Simulation summary

bare Cu(100), surface Cu atom (bonded to 8 Cu, and to C and W of the adsorbate; 0.1 Å above the adsorbate-free surface's top heavy atom; one of 4 alike) beside reacted W(CO)6 (split into C5O5W (on Cu) and CO (on Cu)), coverage 0.99 per nm²
functional: r2SCAN+rVV10
remark: other products may be lower
lower end of the Cu–Cu bond-length range: 2.50 angstrom
longest Cu–Cu bond length: 2.56 angstrom
Cu–C bond length to the adsorbate: 2.27 angstrom
Cu–W bond length to the adsorbate: 2.72 angstrom